Sc5HfN5 (C2/m) / r2SCAN+rVV10 / bulk elastic modulus: 196 GPa
ordered Ta$_{0.75}$Nb$_{0.25}$ (Fm$\bar{3}$m, cubic) / r2SCAN+rVV10 / bulk elastic modulus: 200 GPa
KNa$_{2}$Y$_{3}$Hg$_{4}$ (P4/nmm, tetragonal) / r2SCAN+rVV10 / bulk elastic modulus: 11 GPa
K2RuH6 (Fm-3m) / r2SCAN+rVV10 / bulk elastic modulus: 17 GPa
MoPo$_{2}$ (P6$_{3}$/mmc, hexagonal) / r2SCAN+rVV10 / bulk elastic modulus: 39 GPa
Ta3Co3GaSb2 (Imm2) / r2SCAN / bulk elastic modulus: 185 GPa
Mg3InTi12N12S6 (P-31m) / r2SCAN / bulk elastic modulus: 67 GPa
Pd$_{6}$In$_{2}$B (P6$_{3}$mc, hexagonal) / PBEsol / bulk elastic modulus: 172 GPa
CaCu$_{3}$V$_{4}$O$_{12}$ (Im$\bar{3}$, cubic) / r2SCAN / bulk elastic modulus: 237 GPa
CsThIr4Ge4 (P4/mmm) / r2SCAN / bulk elastic modulus: 68 GPa
MnFe4Co6Si (Immm) / r2SCAN / bulk elastic modulus: 209 GPa
ScZr$_{7}$Al$_{6}$ (P$\bar{6}$m2, hexagonal) / r2SCAN / bulk elastic modulus: 109 GPa
stannic selenide (Pna2$_{1}$, orthorhombic) / r2SCAN / bulk elastic modulus: 14 GPa
B11 TiAg / r2SCAN / bulk elastic modulus: 120 GPa
Co$_{2}$FeN$_{3}$ (Imm2, orthorhombic) / r2SCAN / bulk elastic modulus: 182 GPa
Ni$_{21}$Cd$_{5}$In$_{9}$Sb$_{7}$ (P$\bar{6}$, hexagonal) / r2SCAN / bulk elastic modulus: 118 GPa
CoGa$_{3}$ (Cmmm, orthorhombic) / r2SCAN / bulk elastic modulus: 109 GPa
La$_{3}$AcTi$_{4}$O$_{14}$ (R$\bar{3}$m, rhombohedral) / r2SCAN+U / bulk elastic modulus: 186 GPa
RbScHf2Te6 (P-31m) / r2SCAN+rVV10 / bulk elastic modulus: 20 GPa
RbCu$_{2}$VSe$_{2}$S$_{2}$ (Ama2, orthorhombic) / r2SCAN / bulk elastic modulus: 26 GPa
HfPt5Al (P4/mmm) / r2SCAN / bulk elastic modulus: 216 GPa
sodium metaphosphate (I4$_{1}$/a, tetragonal) / r2SCAN / bulk elastic modulus: 45 GPa
rutile niobium(IV) oxide / r2SCAN / bulk elastic modulus: 254 GPa [observed: NbO2 (tetragonal, I41/a): bulk modulus 235.42 GPa (296 K, adiabatic, Hill average from single-crystal constants, ultrasonic pulse)]
ScH$_{2}$Br (P2$_{1}$/c, monoclinic) / r2SCAN / bulk elastic modulus: 16 GPa